DFT results

Calculations on a substrate-free ZrO2 film 5 cation layers thick, cut parallel to the (111) plane of the monoclinic P21/c crystal (-1.5% in-plane biaxial strain, unpassivated) with r2SCAN+rVV10 (remark: the same calculation in HSE06 missed its lab check; the k-mesh can miss a band edge) yield an E_vac − E_VBM(bulk) averaged over both surfaces of 7.37 eV. With r2SCAN+rVV10, we obtain for a vacuum-separated HfO2 (110) slab containing 8 cation planes and constructed from the non-centrosymmetric orthorhombic structure (space group Pca2_1) (pristine surfaces, 2×1 in-plane supercell, bulk polarization along c) (remark: not checked against measurements; the k-mesh can miss a band edge) a mean ionization potential (IP) of the top and bottom surfaces of 5.85 eV, an average electron affinity (EA) of the top and bottom surfaces of 1.61 eV and a calculated energy band gap (counting any surface states) of 4.24 eV. Calculations on a vacuum-separated Hf0.5Zr0.5O2 (110) slab containing 8 cation planes and constructed from the non-centrosymmetric orthorhombic structure (space group Pca2_1) (c as the polar axis, Hf and Zr alternating plane by plane, each face of the 37 Å² slab cell carrying 1 × (NH instead of O)) with r2SCAN+rVV10 (remark: the same calculation in HSE06 missed its lab check; sensitive to the arrangement of H; the k-mesh can miss a band edge) yield an E_vac − E_VBM(bulk) averaged over both surfaces of 6.04 eV. Calculations on an isolated TiO2(001) slab of 6 cation layers cleaved from bulk anatase (I41/amd) (2×2 cell, with 1 × (O replaced by 2 F) on each face per 57 Å² cell) with r2SCAN+rVV10 (remark: the same calculation in HSE06 missed its lab check; the k-mesh can miss a band edge) yield an E_vac − E_VBM(bulk) averaged over both surfaces of 7.99 eV.